## NbTiZrN3 [Imm2], (010) facet, 6.6 Å film
rev-vdW-DF2 results
remark: doubtful: it includes the strain energy of another functional's geometry
surface energy: 1.62 J/m2

## Nb4TaN5 [I4/m]
PET-MAD-S 1.6 (machine-learned potential) results
elastic constant C44: 65.69 GPa